First-principles data

CaMgPt2Al2 intermetallic (No. 164) was studied in PBEsol, where its density of electronic states g(E) within roughly 0.2 eV on either side of the Fermi level equals 0.400 states/eV per atom, its G_Hill equals 38.18 GPa, its E_Hill equals 98.73 GPa, its elastic stiffness c11 equals 184.5 GPa, its elastic stiffness c12 equals 83.17 GPa and its elastic stiffness c13 equals 50.14 GPa.
Within optB88-vdW, a neutral native N interstitial in scandium hafnium nitride ScHf5N5 (No. 2) (33-atom supercell) is found to have a density of electronic states g(E) within roughly 0.4 eV on either side of the Fermi level of 0.301 states/eV per atom.
Within r2SCAN+SOC, a (100)-oriented surface of WRu4Al3 intermetallic (No. 139) (8.5 Å slab) is found to have a vacuum work function of 4.87 eV.
Within r²SCAN, LaNiIn intermetallic (No. 189) is found to have a density of electronic states g(E) within roughly 0.2 eV on either side of the Fermi level of 0.821 states/eV per atom.
Within HISS, a (010)-oriented surface of strontium yttrium copper sulfide SrYCuS3 (No. 11) (5.8 Å slab) is found to have a calculated smallest direct gap of 2.518 eV.
Within PBEsol, a (010) film of LiFePb2O6 (about 8 Å thick (on the ordered crystal's own axes), with Hf for the outermost Pb) is found to have a net spin moment of 0.25 μB per atom.
A neutral Ge vacancy defect (site 4 of 5) in ordered Ge2.5Si2.5C (No. 1) (24-site supercell, all Δμ = 0 relative to the elemental phases) was studied in PET-MAD-S 1.6 (machine-learned potential), where its energy of formation equals 1.45 eV.
A (110)-oriented surface of rhodium platinum germanide RhPtGe (No. 216) (4.1 Å slab) was studied in PBEsol, where its vacuum work function equals 5.17 eV.
A (001)-oriented surface of Pd2Ni intermetallic (No. 139) (16.3 Å slab) was studied in PBEsol, where its net spin moment equals 0.51 μB per atom.
Within HSE06, a neutral In vacancy in B2 YIn (Pm-3m) (32-atom cell, Y-rich) (remark: doubtful: it includes the strain energy of another functional's geometry) is found to have an energy of formation of 0.03 eV.
Within WC, Mo substituting for Cu in delafossite CuInO2 (R-3m) (1 in 7) (remark: doubtful: the moment doesn't fit the electron count, so bands are partly filled on this k-mesh) is found to have a calculated energy of the lowest unoccupied state relative to the highest occupied state of 0.000 eV.
Within AM05, Zr2VCu3 intermetallic (No. 166) is found to have a ΔEf of -0.03 eV per atom.
Within r²SCAN, a (110)-oriented surface of V5WRu4 intermetallic (No. 123) (4.2 Å slab) is found to have a mean nearest-neighbor separation of 2.433 angstrom, a z_max − z_min of the slab's atomic positions of 2.031 angstrom and a shortest interatomic distance of 2.396 angstrom.
A (100)-oriented surface of SrPtZn intermetallic (No. 129) (8.7 Å slab) was studied in r²SCAN, where its mean nearest-neighbor separation equals 2.745 angstrom, its z_max − z_min of the slab's atomic positions equals 6.574 angstrom and its shortest interatomic distance equals 2.531 angstrom.
Within PBEsol, Si substituting for Ga (10-fold site) in ScIr2Ga4 (R-3m) (1 in 16) is found to have a substitution energy of -0.49 eV.
The (100) surface of Mg2LaZn2 (I4/mmm) (4.3 Å film) was studied in r2SCAN+SOC, where its vacuum work function equals 3.39 eV.
Heusler AlNi2Hf (No. 225) was studied in WC, where its density of electronic states g(E) within roughly 0.4 eV on either side of the Fermi level equals 0.671 states/eV per atom.
ordered Hf0.5Zr3.5PtCu (No. 8) was studied in GAM, where its density of electronic states g(E) within roughly 0.4 eV on either side of the Fermi level equals 0.769 states/eV per atom.
Within r2SCAN+D3(BJ), Mo3NbS4Se4 (No. 8) is found to have a volume per atom of 19.4 Å^3/atom.
Zn substituting for Si (5-fold site) in MgLa2Cu4Si3 (C222) (1 in 9) was studied in HSE06, where its substitution energy equals 1.01 eV.
Within PBEsol, the (100) surface of GaAl4N5 (I-4) (13.9 Å film) is found to have a calculated smallest direct gap of 0.886 eV.
Within PBEsol, Al replacing Sn (site 2 of 3) in ordered Sn0.5Ge0.5 (No. 2) (sublattice concentration 1/12) is found to have a substitution energy of 0.26 eV.
the lanthanum iron silicide LaFe2Si (No. 160) was studied in HSE06, where its density of electronic states g(E) within roughly 0.2 eV on either side of the Fermi level equals 0.581 states/eV per atom, its spin polarisation near the Fermi level equals -34.91 % and its max. atomic spin moment ms equals 2.704 μ_B.
A (100)-oriented surface of ScAsS (No. 129) (7.3 Å slab) was studied in HISS, where its CBM depth below vacuum equals 4.13 eV.